Calculated properties

OH-terminated amorphous SiO2 (4.1 OH nm⁻²), band of the symmetric C-H stretch of CH2 bonded to two C (one mode per cell) at the reacting site before the step O-H* + O-Ru(EtCp)* → (O)2Ru* + EtCpH (earlier: Ru(EtCp)(dmpd) binds at O-H and loses dmpd as Hdmpd; dmpd = 2,4-dimethylpentadienyl), supercell cross-section 1.5 nm² / PBEsol (remark: one small patch, and a learned potential made the glass) / mean length of the stretching bonds: 1.109 Å